{"compound": "monoclinic HfTiTe4", "space_group": "P2/m, monoclinic", "method": "r2SCAN+rVV10", "C11 [GPa]": 80.3, "C12 [GPa]": 17.5, "C13 [GPa]": 13.1, "C22 [GPa]": 81.8, "C23 [GPa]": 12.9, "C33 [GPa]": 33.0}
{"compound": "monoclinic Ba2Cu(OH)6 (barium hexahydroxocuprate(II))", "space_group": "P21/c, monoclinic", "method": "r²SCAN", "C11 [GPa]": 75.7, "C12 [GPa]": 40.9, "C13 [GPa]": 28.7, "C22 [GPa]": 81.8, "C23 [GPa]": 42.2, "C33 [GPa]": 86.3}